Simulation summary

titanium vanadium germanide (TiVGe) [No. 129], (0 0 1)-oriented surface, 7.0 Å thick film by MVS => calculated band gap 0.00 eV
intermetallic Sr3Zn2Sn4(1 1 0) surface [No. 12], 8.7 Å thick film by HSE06 (remark: doubtful: it includes the strain energy of another functional's geometry) => surface energy 0.60 J/m²